Computed values

Compound; Symmetry; Case; Functional; Remark; Result
Al2Cu; P-3m1, trigonal; neutral copper vacancy (V_Cu), 27-atom cell; GGA-PBE; -; density of states within about 0.4 eV of the Fermi energy 0.294 states/eV per atom
Zr4C3N; Pm-3m, cubic; -; GGA-PBE; -; density of states within about 0.4 eV of the Fermi energy 0.200 states/eV per atom
Ti3WCN; Imm2, orthorhombic; -; BLYP; -; density of states within about 0.4 eV of the Fermi energy 0.544 states/eV per atom
NbW3S8; Pmm2; neutral S vacancy (site 1 of 4), 24-atom cell; r²SCAN; doubtful; density of states within about 0.4 eV of the Fermi energy 0.253 states/eV per atom
Sn4GeSi3; R3m, rhombohedral; substitutional aluminum on the silicon site (Al_Si) (next to 3 Ge and 1 Si), under +1% of biaxial strain in the (0001) plane, 1 in 12; r²SCAN; -; density of states within about 0.4 eV of the Fermi energy 0.128 states/eV per atom
Fe2CoZn; P4/mmm, tetragonal; substitutional chromium on the iron site (Cr_Fe), 25% Cr; GGA-PBEsol; -; "density of states within about 0.4 eV of the Fermi energy 1.142 states/eV per atom; spin polarization around the Fermi energy 5.49 %; net μ_spin per cell 10.18 μ_B; largest atomic spin magnetic moment 2.427 μ_B"
TaNbC2; R-3m, rhombohedral; substitutional boron on the carbon site (B_C), 1 in 14; AM05; -; density of states within about 0.4 eV of the Fermi energy 0.329 states/eV per atom
MoVS4; P-6m2, hexagonal; substitutional iron on the vanadium site (Fe_V), 1 in 4; LDA; -; "density of states within about 0.4 eV of the Fermi energy 0.160 states/eV per atom; net μ_spin per cell 0.000 μ_B; largest atomic spin magnetic moment 0.000 μ_B"
TaNbCN; R3m, rhombohedral; -; LAK; -; density of states within about 0.4 eV of the Fermi energy 0.279 states/eV per atom
Ag3Sb; Pmmn, orthorhombic; substitutional silicon on the antimony site (Si_Sb), under +1% of biaxial strain in the (010) plane, 12.5% Si; GGA-PBE; -; density of states within about 0.4 eV of the Fermi energy 0.271 states/eV per atom
Zr3TiN4; P4/mmm, tetragonal; neutral zirconium vacancy (V_Zr) (site 1 of 2), under +0.75% of biaxial strain in the (001) plane, 32-atom cell; r2SCAN+SOC; -; density of states within about 0.4 eV of the Fermi energy 0.354 states/eV per atom
Nb3CN2; P-6m2, hexagonal; substitutional tantalum on the niobium site (Ta_Nb) (next to 6 N), 1 in 12; WC; -; density of states within about 0.4 eV of the Fermi energy 0.388 states/eV per atom
Si3C2Ge; I-4m2, tetragonal; substitutional arsenic on the germanium site (As_Ge), 1 in 5; PBEsol+D3(BJ); -; density of states within about 0.4 eV of the Fermi energy 0.150 states/eV per atom
Nb2S3Se; P-6m2; neutral S vacancy (site 2 of 3), 36-atom cell; PBE+D3(BJ); doubtful; density of states within about 0.4 eV of the Fermi energy 0.650 states/eV per atom
LuNi4Sn; F-43m, cubic; neutral lutetium vacancy (V_Lu), 24-atom cell; GGA-PBE; -; density of states within about 0.4 eV of the Fermi energy 0.905 states/eV per atom
Au3Cu; Cmmm, orthorhombic; substitutional platinum on the copper site (Pt_Cu), 25% Pt; optB86b-vdW; -; density of states within about 0.4 eV of the Fermi energy 0.303 states/eV per atom